First-principles data

PBE run on MnNiAl₂ [P4/mmm], (110) surface, 5.9 Å thick film finished: average DOS within approximately ±0.2 eV of the Fermi level = 0.794 states/eV per atom, electron spin polarization in an energy window around E_F = -18.11 %, highest spin moment of any atom = 3.091 μ_B
PBEsol run on Ti₂WSi₆ [C222], (001) surface, 12.9 Å thick film finished: average DOS within approximately ±0.2 eV of the Fermi level = 0.612 states/eV per atom
PBEsol run on C14 Laves phase ZrRu₂, (10-10) surface, 8.9 Å thick film finished: average DOS within approximately ±0.2 eV of the Fermi level = 1.417 states/eV per atom
LDA run on Ti2MoSi6 [C222], (001) surface, 12.9 Å film finished: average DOS within approximately ±0.2 eV of the Fermi level = 0.633 states/eV per atom
LDA run on NiAs-type CrSb [P63/mmc], (10-10) surface, 3.4 Å film finished: average DOS within approximately ±0.2 eV of the Fermi level = 1.003 states/eV per atom, electron spin polarization in an energy window around E_F = 22.52 %, highest spin moment of any atom = 3.612 μ_B
PBEsol run on Co₄Pd₃ [C2/m], (100) surface, 10.4 Å thick film finished: average DOS within approximately ±0.2 eV of the Fermi level = 1.074 states/eV per atom, electron spin polarization in an energy window around E_F = -70.85 %, highest spin moment of any atom = 1.926 μ_B
PBE+D3(BJ) run on SrHg, (110) thin film, ca. 8 Å thick, outermost strontium exchanged for lutetium (remark: doubtful) finished: average DOS within approximately ±0.2 eV of the Fermi level = 0.934 states/eV per atom
PBE run on Ta [Im-3m], (110) surface, 4.6 Å thick film finished: average DOS within approximately ±0.2 eV of the Fermi level = 1.489 states/eV per atom
PBE run on Ti₄SiPd [P-6m2], (11-20) surface, 6.7 Å thick film finished: average DOS within approximately ±0.2 eV of the Fermi level = 1.682 states/eV per atom
PBEsol run on AgAl [P-6m2] finished: average DOS within approximately ±0.2 eV of the Fermi level = 0.240 states/eV per atom, average electron speed at the Fermi level = 9.819 10⁵ m/s
PBE run on YTe [P6₃/mmc], (11-20) surface, 10.6 Å thick film finished: average DOS within approximately ±0.2 eV of the Fermi level = 0.791 states/eV per atom
PBE run on B1 HfC, (001) surface, 6.9 Å thick film finished: average DOS within approximately ±0.2 eV of the Fermi level = 0.163 states/eV per atom
LDA run on Te [Pm-3m], (111) surface, 7.3 Å thick film (remark: doubtful) finished: average DOS within approximately ±0.2 eV of the Fermi level = 0.864 states/eV per atom
PBE run on MnP-type NiSi, (001) surface, 11.0 Å thick film finished: average DOS within approximately ±0.2 eV of the Fermi level = 0.374 states/eV per atom
PW91 run on fcc Cu, (311) surface, 9.7 Å thick film finished: average DOS within approximately ±0.2 eV of the Fermi level = 0.318 states/eV per atom
PBEsol run on PtPdGeSi [Pmn2₁], (100) surface, 3.6 Å thick film finished: average DOS within approximately ±0.2 eV of the Fermi level = 0.583 states/eV per atom